Computed values

hydroxylated monoclinic HfO2(-111), with 2.3 terminal OH and 2.3 bridging OH per nm², C atom (in C13H17HfO; bonded to H, 2 C and Hf; one of 8 alike) of the adsorbed product of the step O-H* + Hf(MeCp)2Me(OMe) → O-Hf(MeCp)2(OMe)* + CH4, coverage 0.76 per nm² by r²SCAN ΔSCF on r²SCAN+rVV10 geometries (remark: not checked against measurements; the product may have lower forms) → core-level C 1s binding-energy shift (relative to C bonded to H, 2 C and Hf in gaseous Hf(MeCp)2Me(OMe), 1.42, 1.42 and 2.50 Å from its heavy neighbours) -0.04 eV, initial-state part of the C 1s shift (relative to C bonded to H, 2 C and Hf in gaseous Hf(MeCp)2Me(OMe), 1.42, 1.42 and 2.50 Å from its heavy neighbours) 0.85 eV, final-state (screening) part of the C 1s shift (relative to C bonded to H, 2 C and Hf in gaseous Hf(MeCp)2Me(OMe), 1.42, 1.42 and 2.50 Å from its heavy neighbours) -0.89 eV
quartz (silicon dioxide) (space group P3_221), nearest-neighbor C_Si–Sn_Si pair, charge 0, atom: C with 4 O at 1.39 to 1.40 Å, part of the defect by HSE06 ΔSCF on r²SCAN geometries (remark: such values missed their lab check) → C 1s core-level shift with respect to C_Si in the 0 charge state -0.39 eV